Computed values

A surface Ir atom (bonded to 9 Ir, and to Ta of the adsorbate; 0.1 Å above the adsorbate-free surface's top heavy atom; one of 2 alike) beside the adsorbed product of the step Ta(NMe2)5 → Ta(NMe2)4* + NMe2* on bare Ir(111) (coverage 0.98 per nm²) was studied in r²SCAN on r²SCAN+rVV10 geometries (remark: the product may have lower forms), where its Bader atomic charge q(Ir) in the electronic ground state equals -0.39 e, its final-state Bader charge of Ir, including the core-hole charge equals -0.51 e and its initial-state ΔBE(Ir 4f7/2) range across like atoms (max − min) equals 0.06 eV.